compound; case; method; remark; increase in s-electron count within the atomic sphere relative to the same atom without the defect
low-density a-InGaZnO4 (ρ = 5.24 g/cm³); "Ga atom (with a share of the trapped electrons; neighbours O at 1.91, 1.92 and 1.94 Å; nearest metal Zn at 2.51 Å; 1.72 Å from the defect) at an O vacancy holding one H (charge -1; as H on metal; the missing O was bonded to 1 Ga and 2 Zn; nearest metals Zn at 1.6 Å, Ga at 1.7 Å, Zn at 2.1 Å, Zn at 2.8 Å and Zn at 3.7 Å)"; DFT (r2SCAN); "a learned potential made the glass; it may ionize in a larger cell; metals trap two of the electrons, and in HSE06 such forms are almost never as stable as charge +1"; 0.11